DFT results

molybdenum phosphide [P$\bar{6}$m2], Ta diffusion by exchange with a vacancy, replacing molybdenum, with a molybdenum-site vacancy as its partner by optB86b-vdW on r2SCAN geometries (remark: the same calculation in r2SCAN missed its lab check; a structure wasn't relaxed in its final electronic state) -> activation energy of diffusion at a fixed vacancy concentration 4.01 eV
hafnium diboride [P6/mmm], Be diffusion by exchange with a vacancy, replacing hafnium, with a hafnium-site vacancy as its partner by DFT-r2SCAN (remark: this method missed its lab check; may not be converged with the cell's size) -> activation energy of diffusion at a fixed vacancy concentration 4.69 eV
ZrB2 [P6/mmm], Zn migration by the vacancy mechanism, on Zr's site, paired with a vacancy of Zr by RPBE on r2SCAN geometries (remark: the same calculation in r2SCAN missed its lab check; may not be converged with the cell's size) -> activation energy of diffusion at a fixed vacancy concentration 4.49 eV
zirconium disilicide [Cmcm], Mo diffusion by exchange with a vacancy, substitutional on the Zr site, bound to V_Zr, lattice parameters c < a < b by DFT-r2SCAN (remark: this method missed its lab check; an upper bound) -> activation energy of diffusion at a fixed vacancy concentration 4.26 eV
molybdenum disilicide [I4/mmm], Sc diffusion by exchange with a vacancy, replacing molybdenum, with a molybdenum-site vacancy as its partner by RPBE on r2SCAN geometries (remark: the same calculation in r2SCAN missed its lab check; may not be converged with the cell's size; an upper bound) -> activation energy of diffusion at a fixed vacancy concentration 5.62 eV
platinum dialuminide [Fm$\bar{3}$m], Ni diffusion by exchange with a vacancy, replacing aluminum, with an aluminum-site vacancy as its partner by optB86b-vdW on r2SCAN geometries (remark: the same calculation in r2SCAN missed its lab check) -> activation energy of diffusion at a fixed vacancy concentration 0.87 eV
zirconium monocarbide [Fm$\bar{3}$m], Os diffusion by exchange with a vacancy, replacing zirconium, with a zirconium-site vacancy as its partner by DFT-r2SCAN (remark: this method missed its lab check; a lower path may be missing) -> activation energy of diffusion at a fixed vacancy concentration 3.29 eV
Al$_{3}$Ru$_{2}$ [I4/mmm], Co diffusion by exchange with a vacancy, replacing ruthenium, with a ruthenium-site vacancy as its partner by DFT-r2SCAN (remark: this method missed its lab check; an upper bound) -> activation energy of diffusion at a fixed vacancy concentration 3.10 eV